With optB88-vdW, we obtain for Ge at the Al position in HfCu$_2$Al [P6$_3$/mmc] (1-in-8 replacement) (remark: doubtful: it includes the strain energy of another functional's geometry) a substitution energy E$_{sub}$ of 0.5 eV.

Calculations on the (101) surface plane of Cu$_2$PSe$_4$ [I-42m] (9.7 Å thick layer) with DFT (r2SCAN) yield an average nearest-neighbor distance of 2.255 Å, a separation of the film's two opposite outermost atomic planes of 8.573 Å and a minimum interatomic distance of 2.177 Å.

Calculations on a sheet of TiCl$_3$ with PBEsol+SOC yield a work function φ of 5.1 eV.

Calculations on Lu2SnCl2 [P-3m1] with DFT (r2SCAN) yield a calculated band gap of 0.0 eV.

Calculations on a sheet of InGaSSe [P3m1] (layer count 1) with rMGGAC (remark: doubtful) yield an ionization potential of 6.3 eV.

With PET-OMat-S (machine-learned potential), we obtain for Y$_4$NiPd$_3$Si$_2$ [Cm] a shear sound speed (polycrystalline) of 2.162 km/s and a θ$_D$ from elastic constants of 268.1 K.

Calculations on the (110) surface plane of ordered RuGe$_{0.2}$Si$_{0.8}$ [P4/mmm] (6.2 Å thick layer) with DFT (r2SCAN) yield a surface energy of 1.7 J m⁻².

Calculations on N substituting for O (4-fold site) in Ba2Sc2O5 [Cm] (1 in 20) with DFT-PBEsol yield a net spin magnetization integrated over the cell of 1 μB and a maximum spin magnetic moment on a single atom of 0.588 μB.

With HISS, we obtain for the (10-11) surface plane of UBi$_2$O$_6$ [P-3m1] (9.5 Å thick layer) a calculated direct gap E$_g$,dir of 3.734 eV.

Calculations on the (001) surface plane of Mg$_3$ZnIn [C2/m] (9.3 Å thick layer) with DFT (LDA) yield a density of states N(E) averaged over approximately E$_F$ ± 0.2 eV of 0.397 states/eV per atom.

With MS-PBEl, we obtain for Cs2CuAs [Cmcm] an E$_{form}$ of -0.3 eV/atom.

Calculations on delta-Pd2Al3 [P-3m1] with DFT-PBEsol yield a density of states N(E) averaged over approximately E$_F$ ± 0.4 eV of 0.240 states/eV per atom.

With DFT (r2SCAN), we obtain for a (110) film of LiCaCoH$_6$ (approximately 9 Å thick, with Cl on the outermost H sites) (remark: doubtful) a work function φ of 3.9 eV.

With DFT-PBEsol, we obtain for Np$_4$S$_3$O [Pm-3m] a density ρ of 11.94 g/cc, an average nearest-neighbor distance of 2.641 Å, a length of lattice vector a of 5.283 Å, a mean bond length at the S site for 6-fold coordination of 2.641 Å and a mean bond length at the O site for 6-fold coordination of 2.641 Å.

Calculations on La at the vanadium position in A15 V$_3$Au [Pm-3n] (1-in-24 replacement) with rMS-RPBEl (remark: doubtful: it includes the strain energy of another functional's geometry) yield a substitution energy E$_{sub}$ of 2.6 eV.

With SevenNet-0 (machine-learned potential), we obtain for a neutral Nb vacancy (site 2 of 5) in Nb14FePt [P4/mmm] (32-atom cell, from the pure elements) a formation energy of 2.5 eV.

With hybrid DFT (HSE06), we obtain for the (100) surface plane of Ta$_3$Mo [C2/m] (4.6 Å thick layer) a calculated band gap of 0.0 eV.

Calculations on Sn at the Ta position (site 1 of 2) in 4Hc-TaSe$_2$ (1-in-12 replacement) with PET-OMat-S (machine-learned potential) (remark: doubtful: it includes the strain energy of another functional's geometry) yield a substitution energy E$_{sub}$ of 3.1 eV.

With rev-vdW-DF2, we obtain for Sc$_5$MoN$_6$ [C2/m] a density of states N(E) averaged over approximately E$_F$ ± 0.4 eV of 0.377 states/eV per atom.

Calculations on a neutral Hg vacancy in HgMnF6 [R-3] (32-atom cell) with DFT (r2SCAN) yield a mean outward relaxation of the nearest neighbours around the defect of 0.047 Å and a maximum displacement of a host atom from its unrelaxed position of 0.088 Å.

Calculations on Zr2CoSi [Pmc21] with r2SCAN+rVV10 yield an E$_{form}$ of -0.6 eV/atom.

Calculations on Cu4ZnCdO8 [F-43m] with hybrid DFT (HSE06) yield a calculated band gap of 1.3 eV.

Calculations on CaMg11Pd [P-1] with HSE12s yield a density of states N(E) averaged over approximately E$_F$ ± 0.4 eV of 0.440 states/eV per atom.

With SOGGA, we obtain for a neutral Pt vacancy (site 5 of 5) in RuPt14Pd [P4/mmm] (32-atom cell, from the pure elements) (remark: doubtful: it includes the strain energy of another functional's geometry) a formation energy of 1.7 eV.

Calculations on Sr2Ir2Si5Ge [Amm2] with PET-MAD-S 1.6 (machine-learned potential) yield a shear modulus (VRH average) of 49.07 GPa, a Young's modulus E in the Hill approximation of 126.4 GPa, a maximum phonon frequency at Γ (simulation cell) of 388.3 1/cm, a mixing energy relative to SrIrGe$_3$ and SrIrSi$_3$ in the I4mm structure of -9.658 meV per atom, a polycrystalline Poisson's ratio ν (Hill average) of 0.288 and a speed of sound (longitudinal, polycrystalline) of 4.885 km/s.

With hybrid DFT (HSE06), we obtain for a (111) film of PdIn2 (about 7 Å thick, with Zn for the outermost In) (remark: doubtful) a density of states N(E) averaged over approximately E$_F$ ± 0.2 eV of 0.304 states/eV per atom.

With DFT-PBEsol, we obtain for Mo at the Bi position in La$_4$GeBiTe$_2$ [P2/m] (1-in-4 replacement) a density of states N(E) averaged over approximately E$_F$ ± 0.4 eV of 0.289 states/eV per atom.

Calculations on the (100) surface plane of CdHg$_3$ZnTe$_5$ [Imm2] (6.8 Å thick layer) with vdW-DF-cx yield an EA of 3.8 eV.

Calculations on the (010) surface plane of PrRuSi$_2$ [P2$_1$/m] (4.1 Å thick layer) with DFT-PBEsol yield a work function φ of 3.6 eV.

Calculations on BaIrNiSi$_2$ [I-4m2] with OFR2 yield a density of states N(E) averaged over approximately E$_F$ ± 0.2 eV of 0.528 states/eV per atom.

Calculations on the (11-20) surface plane of LaYCu$_2$Si$_2$ [P-3m1] (6.2 Å thick layer) with HSE12s+SOC yield a calculated band gap of 0.0 eV.

With DFT-PBEsol, we obtain for the (110) surface plane of Sr$_3$Cu$_2$In$_4$ [C2/m] (8.6 Å thick layer) (remark: doubtful: the cells may differ in a second way, such as a distortion that only some of them made, so their differences needn't come from the stated change) a density of states N(E) averaged over approximately E$_F$ ± 0.2 eV of 0.778 states/eV per atom.